The (0001) surface of trigonal Au<sub>3</sub>Mg<sub>2</sub> (space group P-3m1, no. 164) (16.8-Å-thick slab) was studied in DFT-r2SCAN, where its electron work function equals 3.42 eV.
The (110) surface of orthorhombic FeCoNi<sub>2</sub> (space group Pmmm, no. 47) (4.0-Å-thick slab) was studied in PW91, where its electron work function equals 4.87 eV.
Within DFT (LDA), a sheet of Fe2SSe (space group P4mm) (4 layers) (remark: doubtful) is found to have an electron work function of 5.05 eV.
Within DFT-PBE, a (10-10) film of Ta2WN3 (about 9 Å thick (on the ordered crystal's own axes), with C for the outermost N) is found to have an electron work function of 4.63 eV.
Within DFT (LDA), the (0001) surface of C40 TaSi<sub>2</sub> (space group P6<sub>2</sub>22, no. 180) (6.5-Å-thick slab) is found to have an electron work function of 4.42 eV. In experiments on TaSi2 (P6222), the work function is 4.71 eV (298 K).
Within DFT-PBE, the (0001) surface of rhombohedral Fe<sub>2</sub>O<sub>3</sub> (space group R-3c, no. 167) (8.8-Å-thick slab) is found to have an electron work function of 3.76 eV. Experiment gives Fe2O3 (α, R-3c) a work function of 5.4 eV (single crystal, (0001) face, polished and annealed).
The (100) surface of orthorhombic NiGe (space group Pnma) (13.5 Å film) was studied in PBE+rVV10L, where its electron work function equals 4.65 eV.
Within DFT-PBE, the (11-20) surface of CaV2As2 (space group P-3m1) (5.9 Å film) is found to have an electron work function of 3.61 eV.
The (10-11) surface of rhombohedral As<sub>3</sub>P (space group R-3m, no. 166) (16.2-Å-thick slab) was studied in HSEsol (remark: doubtful), where its electron work function equals 4.45 eV.
A thin film exposing the (100) face of InSb (approx. thickness 12 Å, N instead of the outermost Sb) was studied in rVV10 (remark: doubtful), where its electron work function equals 4.58 eV.
The (010) surface of orthorhombic Nb<sub>2</sub>AsP (space group Imm2, no. 44) (6.8-Å-thick slab) was studied in revPBE, where its electron work function equals 4.47 eV.
Within DFT (LDA), the (110) surface of NbP (space group I41md) (5.9 Å film) is found to have an electron work function of 4.18 eV.
Within PBE+D3(BJ), a Br<sub>Te</sub> center (6-fold site) in a sheet of Sb<sub>2</sub>Te<sub>3</sub> (x_Br = 16.7%) is found to have an electron work function of 3.95 eV.
The (11-20) surface of LiVO2 (space group R-3m) (6.9 Å film) was studied in DFT-PBEsol, where its electron work function equals 3.30 eV.
Within DFT (LDA), the (11-20) surface of hexagonal AgCu<sub>2</sub>Sn (space group P-6m2, no. 187) (6.1-Å-thick slab) (remark: doubtful: the cells may differ in a second way, such as a distortion that only some of them made, so their differences needn't come from the stated change) is found to have an electron work function of 4.70 eV.
The (110) surface of bcc Fe (space group Im-3m, no. 229) (5.9-Å-thick slab) was studied in DFT (LDA), where its electron work function equals 5.00 eV. When it is measured, the work function is 5.05 eV (bcc, single crystal, (110) face).